Computed values

According to BLYP, a neutral C interstitial in Ba2Pd6SiP [R-3m] (30-atom cell) has an electronic DOS in a window of about ±0.4 eV centered on the Fermi energy of 0.327 states/eV per atom. At the rVV10 level, indium replacing platinum (InPt) (site 2 of 2) in TiPt2S5Se [P3m1, trigonal] (In doping level: 7.14%) shows an electronic DOS in a window of about ±0.4 eV centered on the Fermi energy of 0.258 states/eV per atom. At the r2SCAN meta-GGA level, Cu2NiIn [Cmcm, orthorhombic] (remark: doubtful: two programs disagree under PBEsol) shows a power reflection coefficient at 589 nm of 57.99 % and an optical constant k at λ = 589 nm of 3.400. According to DFT (PBEsol), Zr3NbPd2 [P4/mmm] has a calculated VBM–CBM gap of 0.0 eV. At the r2SCAN meta-GGA level, NiTl2OsO6 [Fm-3m, cubic] (remark: not the ground state) shows a lattice parameter along the a axis of 7.928 Å. According to DFT-LDA, a (110) surface slab of Sr4RhAg2 (ca. 13 Å thick, in the ordered crystal's own setting, outermost Sr sites occupied by Na) has a WF of 2.3 eV. According to r2SCAN meta-GGA, a two-dimensional (2D) nanosheet of HfSn2S2Se4 has a calculated largest eigenvalue gap in the neighborhood of the Fermi level of 0.689 eV and a calculated E_gap (HOMO-LUMO) of 0.689 eV. According to HSE06 hybrid DFT, the (110) surface of FeRhPd [P4/nmm] (3.8 Å film) (remark: doubtful: it includes the strain energy of another functional's geometry) has a surface energy of 1.8 J/m². At the r2SCAN meta-GGA level, the (11-20) surface plane of HfZrSbAs [P-3m1, trigonal] (7.7 Å thick film) shows a calculated VBM–CBM gap of 0.0 eV. According to r2SCAN meta-GGA, a neutral W vacancy in WO3 [P-421m] (32-atom cell) has a mean outward NN displacement Δr around the defect of -0.341 Å and a maximum atomic displacement in the host lattice of 2.270 Å. According to DFT (PBEsol), Mg2Zn6SeS3Te4 [Fmm2] has a formation energy per atom of -0.7 eV/atom. At the HSE06 hybrid DFT level, a neutral indium antisite on the strontium site (InSr) (17-fold site) in Sr3Ag2In9 [C2/m, monoclinic] (28-atom supercell) shows an electronic DOS in a window of about ±0.4 eV centered on the Fermi energy of 0.260 states/eV per atom. At the r2SCAN meta-GGA level, niobium replacing titanium (NbTi) in TiPd2Zn [I4/mmm, tetragonal] (1 out of 8) shows a substitution energy E_sub of 1.3 eV. According to rev-vdW-DF2, iodine replacing sulfur (IS) (site 6 of 7) in Ta3WS7Se [Cm, monoclinic] (1 out of 21) (remark: doubtful: it includes the strain energy of another functional's geometry) has a substitution energy E_sub of 0.7 eV. At the r2SCAN+D3(BJ) level, Cl substituting for Se (site 4 of 5) in Mo4ReS5Se5 [P1] (1 in 10) shows a lattice parameter along the a axis of 3.251 Å, a b of 6.588 Å, a lattice parameter c of 14.06 Å, a mean dopant–neighbour distance over the 3 closest atoms of 2.480 Å and a relative change in volume per atom of -0.126 %. According to DFT (PBEsol), Pd substituting for Co in RuFeCoGa [F-43m] (1 in 8) has an electronic DOS in a window of about ±0.4 eV centered on the Fermi energy of 0.716 states/eV per atom, a spin polarization near E_F of 16.92 % and a largest atomic spin magnetic moment of 2.861 Bohr magnetons. According to r2SCAN+rVV10, Ge substituting for Se in 1T-TiSe2 [P-3m1] (1 in 18) has an electronic DOS in a window of about ±0.4 eV centered on the Fermi energy of 0.371 states/eV per atom. At the HSEsol level, the (001) surface of Zr2O [Pnnm] (9.6 Å film) shows a calculated VBM–CBM gap of 0.0 eV. At the PBEsol+DMFT level, a (001) surface slab of Ni2PtF8 (film thickness ~8 Å, plane indexed on the ordered lattice) (remark: not the ground state) shows a largest screened d-shell local moment in the paramagnetic phase of 1.927 Bohr magnetons and a maximum instantaneous local moment of a d shell of 1.948 Bohr magnetons. At the r2SCAN meta-GGA level, a neutral H interstitial in Ba2GaTe4 [P21/m] (28-atom cell) shows a maximum atomic displacement in the host lattice of 0.339 Å. At the MACE-MPA-0 (machine-learned potential) level, Zr8N3O2 [C2/m, monoclinic] shows a formation energy per atom of -1.7 eV/atom. At the DFT (PBEsol) level, a neutral aluminum antisite on the indium site (AlIn) (10-fold site) in In5Al [Fmmm, orthorhombic] (24-atom supercell) shows an electronic DOS in a window of about ±0.4 eV centered on the Fermi energy of 0.452 states/eV per atom. At the HSE06+D3(BJ) level, NbMo3S4Se4 [P-6m2, hexagonal] shows an electronic DOS in a window of about ±0.4 eV centered on the Fermi energy of 0.173 states/eV per atom. According to DFT (PBEsol), the (001) surface plane of NbO2 [P21/c, monoclinic] (5.1 Å thick film) has a surface energy of 1.0 J/m². At the HSE06 hybrid DFT level, a neutral Mo-on-Al antisite (site 2 of 4) in WMoCuAl9 [P312] (36-atom cell) shows an electronic DOS in a window of about ±0.4 eV centered on the Fermi energy of 0.296 states/eV per atom. According to HSE06 hybrid DFT, the (110) surface plane of HfTa2Mn3 [P4/mmm, tetragonal] (8.6 Å thick film) has a spin polarization near E_F of -52.40 % and a largest atomic spin magnetic moment of 3.672 Bohr magnetons. At the DFT (PBEsol) level, a neutral Sc vacancy (next to 12 Fe, 3 Mg and 1 Sc) in MgSc3Fe8 [R3m] (36-atom cell, from the pure elements) shows a defect formation energy of 3.9 eV. At the MS-B86bl level, a (10-10) surface slab of Y3PSe2 (parent-cubic {211} orientation, thickness of about 14 Å, with replacement of the outermost yttrium by scandium) shows an electronic DOS in a window of about ±0.2 eV centered on the Fermi energy of 0.419 states/eV per atom. According to mBEEF, the (010) surface of CdHg2Se3 [Cc] (19.5 Å film) has an electron affinity χ of 5.2 eV. At the DFT (PBEsol) level, Na3Ba3As2Bi [P-62m] shows a calculated E_g^dir of 0.732 eV. According to HSE06 hybrid DFT, Ba6Mo3WO18 [R3, rhombohedral] has a formation energy per atom of -2.6 eV/atom. At the r2SCAN meta-GGA level, a neutral aluminum antisite on the phosphorus site (AlP) (next to 4 In) in In3AlN2P2 [P3m1, trigonal] (32-atom host supercell, chemical potentials taken from the elemental phases) shows a defect formation energy of 2.1 eV.